Computed values

Task: estimate the LAK on r²SCAN geometries result for a Ga atom (bonded to 5 O; 3.96 Å from the defect) at interstitial H (charge +1; as a hydroxyl; nearest metals In at 2.5 Å, Ga at 2.6 Å, Ga at 2.7 Å, Zn at 2.7 Å and In at 3.0 Å) in InGaZnO4 (amorphous) (remark: such values missed their lab check; a learned potential made the glass).
Answer: quadrupole interaction constant C_Q of the ⁷¹Ga nucleus -10.8 MHz